Calculated properties

Within r2SCAN meta-GGA, K4IBrCl2F4 (Amm2) ((001)-plane biaxial strain: -4.5%) is found to have a longest distance from Cl to its first shell of neighbours of 2.804 Å and a strain normal to the (001) plane of 7.390 %.
Within r2SCAN meta-GGA, LuFCl2 (C2/c) (at 4 GPa) is found to have a longest distance from Cl to its first shell of neighbours of 3.340 Å and a change in volume of -5.300 %.
HHgCl3 (P-1) (at 3 GPa) was studied in HSE06+D3, where its longest distance from Cl to its first shell of neighbours equals 2.374 Å and its change in volume equals -20.41 %.
CH3Cl (Cmc21) (at 6 GPa) was studied in HSE06+D3, where its longest distance from Cl to its first shell of neighbours equals 1.759 Å and its change in volume equals -26.92 %.